{"compound": "(H3O)SO3F", "space_group": "Pnma", "method": "r²SCAN+rVV10", "theoretical band gap [eV]": 6.42}
{"compound": "Mg5ZnGa4", "space_group": "P4/mmm", "method": "r²SCAN", "enthalpy of formation [eV atom⁻¹]": -0.11}
{"compound": "francium manganese titanium sulfide Fr2MnTiS4", "space_group": "Fddd", "method": "r²SCAN+rVV10", "atomic volume [Å³ per atom]": 32.0}
{"compound": "Sc5RhAl4", "space_group": "P4/mmm", "method": "r²SCAN", "bulk resistivity times mean free path along the axis where the product is largest [×10⁻¹⁶ Ω m²]": 33.7}
{"compound": "Ca2MgGa4Al3 intermetallic", "space_group": "P-4m2", "method": "r²SCAN", "EFG V_zz (Ca) [×10²¹ V/m²]": 0.91, "asymmetry parameter of the electric field gradient at Ca": 0.70, "magnitude of e²qQ/h at the Ca site [MHz]": 0.893, "highest ν_NQR(Ca) [MHz]": 0.181, "EFG V_zz (Mg) [×10²¹ V/m²]": -0.83, "asymmetry parameter of the electric field gradient at Mg": 0.00}
{"compound": "V2Se3", "space_group": "P1", "method": "r²SCAN", "μ_0M_s [T]": 0.44}
{"compound": "Sr2MgPt3Zn4 intermetallic", "space_group": "P-4m2", "method": "r²SCAN", "atomic volume [Å³ per atom]": 20.0}
{"compound": "ZrAg2 intermetallic", "space_group": "P6/mmm", "method": "r²SCAN", "Zr 4d PDOS at E_F (states/eV/Zr atom)": 1.31, "Ag 4d PDOS at E_F (states/eV/Ag atom)": 0.057}
{"compound": "rubidium thallium neptunium bromide RbTlNpBr6", "space_group": "P-31c", "method": "r²SCAN+rVV10", "distance between the nearest neptunium and bromine atoms [Å]": 2.77, "distance between the nearest thallium and bromine atoms [Å]": 3.29, "distance between the nearest rubidium and bromine atoms [Å]": 3.41}
{"compound": "cobalt selenide Co2Se3", "space_group": "R-3c", "method": "r²SCAN", "solar-weighted absorptance of an optically thick sample [%]": 49, "visible light transmission (VLT) through a 10 nm film [%]": 21, "width of the hyperbolic region [eV]": 0.00, "mean interband ε″ (800–2500 nm)": 24}
{"compound": "rubidium rhodium fluoride RbRhF5", "space_group": "Imma", "method": "r²SCAN", "pressure coefficient of the band gap dE_g/dP [meV/GPa]": 0.6, "theoretical volume deformation potential of the band gap a_V [eV]": -0.02, "theoretical a_V (lowest direct gap) [eV]": -0.06, "volume dependence of the magnetic moment, ∂ln m/∂ln V": 0.08, "inverse volume compressibility [GPa]": 28.7}
{"compound": "ZnNiCoF6", "space_group": "P-31c", "method": "r²SCAN+U", "K/μ": 2.62, "longitudinal wave speed c_L [km/s]": 5.92, "transverse elastic wave velocity v_t [km/s]": 2.98, "Debye sound velocity v_D [km/s]": 3.34, "Debye temperature (Θ_D) [K]": 445, "minimum lattice thermal conductivity [W/(m·K)]": 1.3}